DFT results

With PBEsol, we obtain for substitutional Mn on Al sites at the θ-CuAl2 (101)[010] symmetric tilt boundary (1.08 solute atoms per nm²) (remark: a lower structure of the clean boundary exists) a magnetic moment of the Mn solute of 3.43 μB.
With LDA, we obtain for Mn at the (11-23)[1-100] symmetric tilt grain boundary in hcp Ru (substituting for Ru, 1.21 solute atoms per nm²) a magnetic moment of the Mn solute of 2.90 μB.
With r²SCAN, we obtain for Mn solute at the Σ19(116)[1-10] symmetric tilt GB in bcc Mo (substituting for Mo, 1.63 solute atoms per nm²) (remark: the functionals differ on the solute's moment) a magnetic moment of the Mn solute of 2.13 μB.
With LDA, we obtain for the Mn impurity in a Σ7 [-111](321) symmetric tilt boundary of FCC Rh (substituting for Rh, 1.23 solute atoms per nm²) a magnetic moment of the Mn solute of 2.90 μB.
Calculations on manganese on the Al sublattice at the Σ3 (112)[1-10] symmetric tilt grain boundary in RuAl with the CsCl structure (1.15 solute atoms per nm²) with PBEsol (remark: the functionals differ on the solute's moment) yield a magnetic moment of the Mn solute of 1.84 μB.
With PBEsol, we obtain for manganese on the Ni sublattice at the Σ3 (112)[1-10] symmetric tilt grain boundary in NiAl with the CsCl structure (4.98 solute atoms per nm²) a magnetic moment of the Mn solute of 2.15 μB.
Calculations on the fcc Cu Σ9 (221)[1-10] symmetrical tilt grain boundary containing Mn (substituting for Cu, 5.21 solute atoms per nm²) with LDA yield a magnetic moment of the Mn solute of 3.34 μB.
With PBEsol, we obtain for Mn at the Σ11 (113)[1-10] symmetric tilt grain boundary in fcc Ir (substituting for Ir, 8.16 solute atoms per nm²) a magnetic moment of the Mn solute of 2.64 μB.